## wolframite-type gallium tantalate, biaxially strained by +1% in the (010) plane
GGA-PBEsol results
volume: 11 A^3/atom

## Nb3Si2Zr in Fmm2, orthorhombic
r²SCAN results
volume: 17 A^3/atom

## InPd4Sn in Cmmm, orthorhombic
r2SCAN+rVV10 results
volume: 16 A^3/atom

## Ni3Rh2 in Immm, orthorhombic
GGA-PBEsol results
volume: 12 A^3/atom

## SrPb2N2 in P-3m1
PET-MAD-S 1.6 (machine-learned potential) results
volume: 22 A^3/atom

## GaS2Sc4Se in P2/m, monoclinic
SevenNet-l3i5 (machine-learned potential) results
volume: 20 A^3/atom

## magnesium cyanamide (MgCN2) in R-3m, rhombohedral
r²SCAN results
volume: 11 A^3/atom

## LaInAl2O6 in R32
GGA-PBEsol results
volume: 11 A^3/atom

## Cd6S5Te in R3
GGA-PBEsol results
volume: 26 A^3/atom

## Al4CaMg4N8Sr in P1, triclinic
HSE results
volume: 12 A^3/atom

## Ca2O8SeW in P2/c, monoclinic, uniaxial strain ε = +2.25% along [100]
GGA-PBEsol results
volume: 13 A^3/atom

## RbSe4TlY2 in P-6m2, hexagonal, biaxially strained by -1% in the (11-20) plane
r²SCAN results
volume: 30 A^3/atom

## CoGe2 in C2/m
r²SCAN results
volume: 14 A^3/atom

## CoNb5W4 in P4/mmm, tetragonal
HSE results
remark: not the ground state; doubtful
volume: 16 A^3/atom

## Cu5NiPt4 in P4/mmm, tetragonal, biaxially strained by +2% in the (001) plane
PET-OMat-S (machine-learned potential) results
volume: 13 A^3/atom

## Ti3HfMn4 in Fmmm
SevenNet-0 (machine-learned potential) results
volume: 14 A^3/atom